{"compound": "CoCu3", "space_group": "R-3m, no. 166", "method": "EAM (force field)", "shear modulus (VRH average) [GPa]": 53.77, "Young's modulus E in the Hill approximation [GPa]": 142.3, "elastic constant C11 [GPa]": 233.9, "elastic constant C12 [GPa]": 99.90, "elastic constant C13 [GPa]": 75.83, "elastic constant C33 [GPa]": 239.1}
{"compound": "BaMg2P2", "space_group": "I4/mmm, no. 139", "method": "DFT (PBEsol)", "shear modulus (VRH average) [GPa]": 27.14, "Young's modulus E in the Hill approximation [GPa]": 68.63, "elastic constant C11 [GPa]": 115.2, "elastic constant C12 [GPa]": 14.23, "elastic constant C13 [GPa]": 27.13}
{"compound": "Na3LaAc2Te6", "space_group": "C2/m, no. 12", "method": "PET-OMat-S (machine-learned potential)", "shear modulus (VRH average) [GPa]": 13.51, "Young's modulus E in the Hill approximation [GPa]": 34.21, "Γ-point frequency of the computational cell's topmost phonon branch [1/cm]": 140.1, "E_mix (ref. NaAcTe2 and NaLaTe2, both R-3m) [meV per atom]": 1.560, "VRH Poisson's ratio": 0.266, "vL (polycrystal) [km s⁻¹]": 2.807}
{"compound": "Zn6SnO8", "space_group": "Fm-3m, no. 225", "method": "SevenNet-l3i5 (machine-learned potential)", "shear modulus (VRH average) [GPa]": 48.97, "Young's modulus E in the Hill approximation [GPa]": 131.5, "elastic constant C11 [GPa]": 181.1, "elastic constant C12 [GPa]": 117.7, "elastic constant C44 [GPa]": 65.53, "VRH Poisson's ratio": 0.342}
{"compound": "Nb5WC3N3", "space_group": "P3m1", "method": "PET-OMAD-S (machine-learned potential)", "shear modulus (VRH average) [GPa]": 168.8, "Young's modulus E in the Hill approximation [GPa]": 427.8, "elastic constant C11 [GPa]": 536.7, "elastic constant C12 [GPa]": 205.2, "elastic constant C13 [GPa]": 174.6, "elastic constant C33 [GPa]": 573.5}
{"compound": "CsLi2Sb", "space_group": "R-3m", "method": "MACE-MPA-0+D3(BJ) (machine-learned potential)", "shear modulus (VRH average) [GPa]": 15.23, "Young's modulus E in the Hill approximation [GPa]": 36.96, "elastic constant C11 [GPa]": 69.79, "elastic constant C12 [GPa]": 16.71, "elastic constant C13 [GPa]": 0.87, "elastic constant C33 [GPa]": 34.13}
{"compound": "Ag2YBiTe4", "space_group": "P2/m, no. 10", "method": "PET-OMat-S (machine-learned potential)", "shear modulus (VRH average) [GPa]": 14.82, "Young's modulus E in the Hill approximation [GPa]": 40.19, "VRH Poisson's ratio": 0.356, "vL (polycrystal) [km s⁻¹]": 3.045, "transverse wave speed cT in a polycrystalline solid [km s⁻¹]": 1.439, "Debye temperature (elastic) [K]": 155.7}
{"compound": "Sc4Mn5RuSn2", "space_group": "C2/m, no. 12", "method": "PET-OMat-S (machine-learned potential)", "shear modulus (VRH average) [GPa]": 34.22, "Young's modulus E in the Hill approximation [GPa]": 83.37, "Γ-point frequency of the computational cell's topmost phonon branch [1/cm]": 235.6, "E_mix (ref. Sc2Ru3Sn and Sc2Mn3Sn, both P-3m1) [meV per atom]": -11.61, "VRH Poisson's ratio": 0.218, "vL (polycrystal) [km s⁻¹]": 3.825}
{"compound": "Y2Ni4SnSi3", "space_group": "Amm2, no. 38", "method": "PET-OMat-S (machine-learned potential)", "shear modulus (VRH average) [GPa]": 47.13, "Young's modulus E in the Hill approximation [GPa]": 125.4, "VRH Poisson's ratio": 0.331, "vL (polycrystal) [km s⁻¹]": 5.421, "transverse wave speed cT in a polycrystalline solid [km s⁻¹]": 2.727, "Debye temperature (elastic) [K]": 360.3}
{"compound": "NbW3", "space_group": "Immm, no. 71", "method": "PET-OMAD-S (machine-learned potential)", "shear modulus (VRH average) [GPa]": 97.81, "Young's modulus E in the Hill approximation [GPa]": 260.4, "energy relative to the Fm-3m phase [meV per atom]": 9.16, "VRH Poisson's ratio": 0.331, "vL (polycrystal) [km s⁻¹]": 4.834, "transverse wave speed cT in a polycrystalline solid [km s⁻¹]": 2.427}
{"compound": "Nb3MoAl2C2", "space_group": "P3m1, no. 156", "method": "PET-OMAD-S (machine-learned potential)", "shear modulus (VRH average) [GPa]": 110.9, "Young's modulus E in the Hill approximation [GPa]": 272.6, "elastic constant C11 [GPa]": 294.4, "elastic constant C12 [GPa]": 84.36, "elastic constant C13 [GPa]": 113.2, "elastic constant C33 [GPa]": 297.3}
{"compound": "MnCo2Ni2", "space_group": "C2/m, no. 12", "method": "MACE-MPA-0 (machine-learned potential)", "shear modulus (VRH average) [GPa]": 93.54, "Young's modulus E in the Hill approximation [GPa]": 237.0, "Γ-point frequency of the computational cell's topmost phonon branch [1/cm]": 229.5, "VRH Poisson's ratio": 0.267, "vL (polycrystal) [km s⁻¹]": 5.878, "transverse wave speed cT in a polycrystalline solid [km s⁻¹]": 3.315}
{"compound": "Ba2MgAl2As4", "space_group": "C2/m, no. 12", "method": "DFT (PBEsol)", "shear modulus (VRH average) [GPa]": 27.83, "Young's modulus E in the Hill approximation [GPa]": 70.08, "VRH Poisson's ratio": 0.259, "vL (polycrystal) [km s⁻¹]": 4.205, "transverse wave speed cT in a polycrystalline solid [km s⁻¹]": 2.398}
{"compound": "BIBO (BiB3O6)", "method": "DFT (r2SCAN)", "shear modulus (VRH average) [GPa]": 31.96, "Young's modulus E in the Hill approximation [GPa]": 79.41, "VRH Poisson's ratio": 0.242, "vL (polycrystal) [km s⁻¹]": 4.359, "transverse wave speed cT in a polycrystalline solid [km s⁻¹]": 2.542}
{"compound": "Ca2BiSbO6", "space_group": "C2/m, no. 12", "method": "SevenNet-0+D3(BJ) (machine-learned potential)", "shear modulus (VRH average) [GPa]": 46.00, "Young's modulus E in the Hill approximation [GPa]": 123.3, "VRH Poisson's ratio": 0.340, "vL (polycrystal) [km s⁻¹]": 5.627, "transverse wave speed cT in a polycrystalline solid [km s⁻¹]": 2.770, "Debye temperature (elastic) [K]": 383.9}
{"compound": "Rh5PtAu2Zn4", "space_group": "I4/mmm, no. 139", "method": "PET-OMAD-S (machine-learned potential)", "shear modulus (VRH average) [GPa]": 61.01, "Young's modulus E in the Hill approximation [GPa]": 165.9, "Γ-point frequency of the computational cell's topmost phonon branch [1/cm]": 245.1, "E_mix (ref. Pt3AuZn2 and Rh3AuZn2, both P4/mmm) [meV per atom]": -4.796, "VRH Poisson's ratio": 0.359, "vL (polycrystal) [km s⁻¹]": 4.529}
{"compound": "In3Ga3N2P2As2", "space_group": "P1, no. 1", "method": "PET-MAD-S 1.6 (machine-learned potential)", "shear modulus (VRH average) [GPa]": 44.03, "Young's modulus E in the Hill approximation [GPa]": 112.3, "Γ-point frequency of the computational cell's topmost phonon branch [1/cm]": 535.6, "E_mix (ref. Ga3NPAs and In3NPAs, both Cm) [meV per atom]": 57.71, "VRH Poisson's ratio": 0.276, "HV (empirical estimate) [GPa]": 6.648}
{"compound": "Mg2SnPbPAs3", "space_group": "P1, no. 1", "method": "DFT (PBEsol)", "shear modulus (VRH average) [GPa]": 20.46, "Young's modulus E in the Hill approximation [GPa]": 54.00, "Γ-point frequency of the computational cell's topmost phonon branch [1/cm]": 335.4, "E_mix (ref. Mg2Sn2PAs3 and Mg2Pb2PAs3, both C2) [meV per atom]": -0.081, "VRH Poisson's ratio": 0.319, "vL (polycrystal) [km s⁻¹]": 4.028}
{"compound": "Ba2CaZn3O3S3", "space_group": "R3", "method": "optPBE-vdW", "shear modulus (VRH average) [GPa]": 26.20, "Young's modulus E in the Hill approximation [GPa]": 68.48, "Γ-point frequency of the computational cell's topmost phonon branch [1/cm]": 510.0, "VRH Poisson's ratio": 0.307, "vL (polycrystal) [km s⁻¹]": 4.609, "transverse wave speed cT in a polycrystalline solid [km s⁻¹]": 2.432}
{"compound": "Pb2Si3", "space_group": "C2/m, no. 12", "method": "PET-OMat-S (machine-learned potential)", "shear modulus (VRH average) [GPa]": 24.78, "Young's modulus E in the Hill approximation [GPa]": 63.70, "VRH Poisson's ratio": 0.285, "vL (polycrystal) [km s⁻¹]": 3.715, "transverse wave speed cT in a polycrystalline solid [km s⁻¹]": 2.036, "Debye temperature (elastic) [K]": 223.4}
{"compound": "ScB2", "space_group": "P6/mmm, no. 191", "system": "same cell size and shape as AlB2", "method": "PET-OMAD-S (machine-learned potential)", "shear modulus (VRH average) [GPa]": 261.9, "Young's modulus E in the Hill approximation [GPa]": 610.9, "elastic constant C11 [GPa]": 684.6, "elastic constant C12 [GPa]": 116.0, "elastic constant C13 [GPa]": 161.3, "elastic constant C33 [GPa]": 513.7}
{"compound": "ZrTi2Ni3Si3", "space_group": "P3m1, no. 156", "method": "DFT (PBEsol)", "shear modulus (VRH average) [GPa]": 95.41, "Young's modulus E in the Hill approximation [GPa]": 240.3, "elastic constant C11 [GPa]": 297.6, "elastic constant C12 [GPa]": 100.8, "elastic constant C13 [GPa]": 102.1}
{"compound": "In4Sb3P", "space_group": "P-43m, no. 215", "method": "DFT (PBEsol)", "shear modulus (VRH average) [GPa]": 21.19, "Young's modulus E in the Hill approximation [GPa]": 55.29, "Γ-point frequency of the computational cell's topmost phonon branch [1/cm]": 273.8, "E_mix (ref. InP and InSb, both F-43m) [meV per atom]": 33.18, "VRH Poisson's ratio": 0.305, "HV (empirical estimate) [GPa]": 3.199}
{"compound": "Ba3SrMg2S6", "space_group": "Cm, no. 8", "method": "PET-OMat-S (machine-learned potential)", "shear modulus (VRH average) [GPa]": 15.94, "Young's modulus E in the Hill approximation [GPa]": 42.25, "VRH Poisson's ratio": 0.326, "vL (polycrystal) [km s⁻¹]": 4.102, "transverse wave speed cT in a polycrystalline solid [km s⁻¹]": 2.085, "Debye temperature (elastic) [K]": 229.2}